According to r2SCAN+DMFT at 600 K with a fixed double counting, paramagnetic, with an assumed rate for phonons, FeCo₂Ni₈ [C2/m, #12] (double counting: fixed, bands: r2scan, kelvin: 600) has a ρ(T = 600 K) calculated within DMFT of 52.9 μΩ-cm and a paramagnetic-state thermoelectric power at 600 K from dynamical mean-field theory of 16 μV K⁻¹.

According to r2SCAN+DMFT at 600 K with a fixed double counting, paramagnetic, with an assumed rate for phonons, Mn₃CoB₄ [Pm, #6] has a ρ(T = 600 K) calculated within DMFT of 103 μΩ-cm.

According to r2SCAN+DMFT at 600 K with a fixed double counting, paramagnetic, with an assumed rate for phonons, Fe2Ni [Cmcm] has a ρ(T = 600 K) calculated within DMFT of 81 μΩ-cm and a DMFT Seebeck coefficient at 600 K of -0.3 μV K⁻¹.

According to r2SCAN+DMFT at 600 K with a fixed double counting, paramagnetic, with an assumed rate for phonons, FeIr [Pm3̄m, #221] has a ρ(T = 600 K) calculated within DMFT of 55 μΩ-cm and a DMFT Seebeck coefficient at 600 K of 0.6 μV K⁻¹.

At the r2SCAN+DMFT at 600 K with a fixed double counting, paramagnetic, with an assumed rate for phonons level, MnCoGa₂ [P4/mmm, #123] shows a ρ(T = 600 K) calculated within DMFT of 157 μΩ-cm and a DMFT Seebeck coefficient at 600 K of 3.7 μV K⁻¹.

According to r2SCAN+DMFT at 600 K, paramagnetic, with an assumed rate for phonons, cubic NaWO₃ (remark: with mostly assumed scattering) has a ρ(T = 600 K) calculated within DMFT of 31 μΩ-cm and a DMFT Seebeck coefficient at 600 K of -5.6 μV K⁻¹.

At the r2SCAN+DMFT at 600 K with a fixed double counting, paramagnetic, with an assumed rate for phonons level, FeCoB₂ [Pmc2₁, #26] shows a ρ(T = 600 K) calculated within DMFT of 148 μΩ-cm.

At the r2SCAN+DMFT at 600 K with a fixed double counting, paramagnetic, with an assumed rate for phonons level, Zr₃NbCo₈ [R3m, #160] (remark: with mostly assumed scattering) shows a ρ(T = 600 K) calculated within DMFT of 57 μΩ-cm and a DMFT Seebeck coefficient at 600 K of -3.7 μV K⁻¹.

According to r2SCAN+DMFT at 600 K, paramagnetic, with an assumed rate for phonons, CaRuO4 [Pbcn] has a ρ(T = 600 K) calculated within DMFT of 3640 μΩ-cm and a DMFT Seebeck coefficient at 600 K of 13.9 μV K⁻¹.

According to r2SCAN+DMFT at 600 K with a fixed double counting, paramagnetic, with an assumed rate for phonons, ScFe6Al6 [Immm] has a ρ(T = 600 K) calculated within DMFT of 132 μΩ-cm and a paramagnetic-state thermoelectric power at 600 K from dynamical mean-field theory of 0.0 μV K⁻¹.

According to r2SCAN+DMFT at 600 K with a fixed double counting, paramagnetic, with an assumed rate for phonons, L12 CoPt₃ (remark: with mostly assumed scattering) has a ρ(T = 600 K) calculated within DMFT of 28 μΩ-cm.

According to r2SCAN+DMFT at 600 K, paramagnetic, with an assumed rate for phonons, Bi₅Ir₂O₁₂ [C2/m, #12] (remark: with mostly assumed scattering) has a ρ(T = 600 K) calculated within DMFT of 423 μΩ-cm and a DMFT Seebeck coefficient at 600 K of 20.4 μV K⁻¹.

According to r2SCAN+DMFT at 600 K with a fixed double counting, paramagnetic, with an assumed rate for phonons, Mn₃Co₃Ga₂ [P4̄m2, #115] (double counting: fixed, bands: r2scan, kelvin: 600) has a ρ(T = 600 K) calculated within DMFT of 220.3 μΩ-cm and a paramagnetic-state thermoelectric power at 600 K from dynamical mean-field theory of -17 μV K⁻¹.

According to r2SCAN+DMFT at 600 K with a fixed double counting, paramagnetic, with an assumed rate for phonons, ScFe₆Ge₆ [P6/mmm, #191] has a ρ(T = 600 K) calculated within DMFT of 111 μΩ-cm.

At the r2SCAN+DMFT at 600 K with a fixed double counting, paramagnetic, with an assumed rate for phonons level, Fe₅Al₆ [I4/mmm, #139] (double counting: fixed, bands: r2scan, kelvin: 600) (remark: with mostly assumed scattering) shows a ρ(T = 600 K) calculated within DMFT of 60 μΩ-cm.

At the r2SCAN+DMFT at 600 K with a fixed double counting, paramagnetic, with an assumed rate for phonons level, MnCo₅Ga₆ [Immm, #71] shows a ρ(T = 600 K) calculated within DMFT of 133.6 μΩ-cm.

At the r2SCAN+DMFT at 600 K with a fixed double counting, paramagnetic, with an assumed rate for phonons level, Mn₃Co₄Ga [I4/mmm, #139] shows a ρ(T = 600 K) calculated within DMFT of 153 μΩ-cm and a DMFT Seebeck coefficient at 600 K of 14.4 μV K⁻¹.

At the r2SCAN+DMFT at 600 K with a fixed double counting, paramagnetic, with an assumed rate for phonons level, Heusler Co₂ZrSn shows a ρ(T = 600 K) calculated within DMFT of 183 μΩ-cm.

At the r2SCAN+DMFT at 600 K with a fixed double counting, paramagnetic, with an assumed rate for phonons level, Fe₅Ga₂Si [P4/mmm, #123] (double counting: fixed, bands: r2scan, kelvin: 600) shows a ρ(T = 600 K) calculated within DMFT of 137 μΩ-cm.

According to r2SCAN+DMFT at 600 K with a fixed double counting, paramagnetic, with an assumed rate for phonons, Mn₆Co₅Ga [Cmmm, #65] has a ρ(T = 600 K) calculated within DMFT of 145 μΩ-cm and a paramagnetic-state thermoelectric power at 600 K from dynamical mean-field theory of 7 μV K⁻¹.

At the r2SCAN+DMFT at 600 K with a fixed double counting, paramagnetic, with an assumed rate for phonons level, Fe₆CoSi [P4/mmm, #123] shows a ρ(T = 600 K) calculated within DMFT of 100.3 μΩ-cm and a paramagnetic-state thermoelectric power at 600 K from dynamical mean-field theory of 1 μV K⁻¹.

At the r2SCAN+DMFT at 600 K with a fixed double counting, paramagnetic, with an assumed rate for phonons level, Mn6Ni16Si7 [Fm-3m] shows a ρ(T = 600 K) calculated within DMFT of 139 μΩ-cm and a paramagnetic-state thermoelectric power at 600 K from dynamical mean-field theory of 4 μV K⁻¹.

According to r2SCAN+DMFT at 600 K with a fixed double counting, paramagnetic, with an assumed rate for phonons, MnPt₅ [Cmmm, #65] (remark: with mostly assumed scattering) has a ρ(T = 600 K) calculated within DMFT of 34 μΩ-cm and a DMFT Seebeck coefficient at 600 K of -0.7 μV K⁻¹.

According to r2SCAN+DMFT at 600 K with a fixed double counting, paramagnetic, with an assumed rate for phonons, MnGaAl₃ [Imma, #74] (remark: with mostly assumed scattering) has a ρ(T = 600 K) calculated within DMFT of 131 μΩ-cm and a DMFT Seebeck coefficient at 600 K of -22.4 μV K⁻¹.

At the r2SCAN+DMFT at 600 K with a fixed double counting, paramagnetic, with an assumed rate for phonons level, Fe5Co4 [I4/mmm] (double counting: fixed, bands: r2scan, kelvin: 600) shows a ρ(T = 600 K) calculated within DMFT of 81.2 μΩ-cm and a paramagnetic-state thermoelectric power at 600 K from dynamical mean-field theory of -6 μV K⁻¹.

At the r2SCAN+DMFT at 600 K with a fixed double counting, paramagnetic, with an assumed rate for phonons level, SmFe₂Co₂B [Cmm2, #35] shows a ρ(T = 600 K) calculated within DMFT of 137 μΩ-cm and a paramagnetic-state thermoelectric power at 600 K from dynamical mean-field theory of 1 μV K⁻¹.

At the r2SCAN+DMFT at 600 K with a fixed double counting, paramagnetic, with an assumed rate for phonons level, cubic Laves phase LuCo₂ (remark: with mostly assumed scattering) shows a ρ(T = 600 K) calculated within DMFT of 80 μΩ-cm and a paramagnetic-state thermoelectric power at 600 K from dynamical mean-field theory of -32 μV K⁻¹.

According to r2SCAN+DMFT at 600 K with a fixed double counting, paramagnetic, with an assumed rate for phonons, VMn₂B₄ [Immm, #71] has a ρ(T = 600 K) calculated within DMFT of 85 μΩ-cm.

According to r2SCAN+DMFT at 600 K with a fixed double counting, paramagnetic, with an assumed rate for phonons, CaCu5-type GdFe₅ [P6/mmm, #191] has a ρ(T = 600 K) calculated within DMFT of 94 μΩ-cm.

According to r2SCAN+DMFT at 600 K, paramagnetic, with an assumed rate for phonons, MgRuO₄ [P2₁/c, #14] (double counting: following, bands: r2scan, kelvin: 600) has a ρ(T = 600 K) calculated within DMFT of 383 μΩ-cm and a DMFT Seebeck coefficient at 600 K of -9.7 μV K⁻¹.

According to r2SCAN+DMFT at 600 K with a fixed double counting, paramagnetic, with an assumed rate for phonons, Fe₂Co₃Al [P3̄m1, #164] (double counting: fixed, bands: r2scan, kelvin: 600) has a ρ(T = 600 K) calculated within DMFT of 171 μΩ-cm and a paramagnetic-state thermoelectric power at 600 K from dynamical mean-field theory of -17 μV K⁻¹.

At the r2SCAN+DMFT at 600 K with a fixed double counting, paramagnetic, with an assumed rate for phonons level, Co₂NbGa [Fm3̄m, #225] shows a ρ(T = 600 K) calculated within DMFT of 143 μΩ-cm.